Simulation summary

* Sn2SrSb2 (P-3m1, no. 164): PBE+D3(BJ) (remark: doubtful: it includes the strain energy of another functional's geometry) formation energy from the elements -0.29 eV per atom
* MoNbN2 (Imm2, no. 44): PBEsol formation energy from the elements -0.94 eV per atom
* PtPdGe (I-4m2, no. 119): rVV10 formation energy from the elements -0.36 eV per atom
* SnZnPt6 (Fm-3m, no. 225): optB88-vdW (remark: doubtful: it includes the strain energy of another functional's geometry) formation energy from the elements -0.30 eV per atom
* PdBe5 (F-43m, no. 216): PBEsol formation energy from the elements -0.33 eV per atom
* RuZrN (P4/nmm, no. 129): PBE (remark: doubtful: it includes the strain energy of another functional's geometry) formation energy from the elements 0.09 eV per atom
* Ag3Mg2Li (P-3m1, no. 164): LDA formation energy from the elements -0.25 eV per atom
* Zr2Li5 (R-3m, no. 166): PW91 formation energy from the elements 0.36 eV per atom
* TaHfN2 (P-6m2, no. 187): PET-OMat-S (machine-learned potential) formation energy from the elements -1.45 eV per atom
* Al2Ni (P-3m1, no. 164): MACE-MPA-0 (machine-learned potential) formation energy from the elements -0.31 eV per atom
* ordered Zr0.5Ti0.5Si2 (F222, no. 22): optB88-vdW formation energy from the elements -0.43 eV per atom
* SnHgLu (F-43m, no. 216): r²SCAN (remark: doubtful: it includes the strain energy of another functional's geometry) formation energy from the elements -0.27 eV per atom
* AsAlNSb (R3m, no. 160): PBEsol formation energy from the elements 0.37 eV per atom
* Ti2TaC2N (P-3m1, no. 164): PBE (remark: doubtful: it includes the strain energy of another functional's geometry) formation energy from the elements -1.16 eV per atom
* AlCo2Ta (P4/mmm, no. 123): r²SCAN formation energy from the elements -0.30 eV per atom
* TaZrHf2N4 (I-4m2, no. 119): r²SCAN formation energy from the elements -1.67 eV per atom